First-principles data

Q: What does transition-state theory on r²SCAN+rVV10 (no better than guessing on published processes) give for the initial uptake of HfCl4 with no inhibitor on bare Cu(111) versus aminated monoclinic HfO2(001), with 3.8 bridging NH2 and 3.8 bridging OH per nm² (p_precursor = 10 Pa) (remark: this method missed its lab check on sticking probabilities; first steps on ideal surfaces, not a film's selectivity; the limits are for a further step that takes 1 s or no time; the slab has a lower form; this approach missed its lab check on selectivity; uptake on nitrided HfO2 may be too high)?
A: The lower limit of log10 of the uptake rate on Cu(111) over that on nitrided HfO2 (150 °C) is -3.0, the lower limit of log10 of the uptake rate on Cu(111) over that on nitrided HfO2 (250 °C) is -5.5, the lower limit of log10 of the uptake rate on Cu(111) over that on nitrided HfO2 (350 °C) is -7.2, the upper limit of log10 of the uptake rate on Cu(111) over that on nitrided HfO2 (150 °C) is 0.0, the upper limit of log10 of the uptake rate on Cu(111) over that on nitrided HfO2 (250 °C) is 0.0 and the upper limit of log10 of the uptake rate on Cu(111) over that on nitrided HfO2 (350 °C) is 0.0.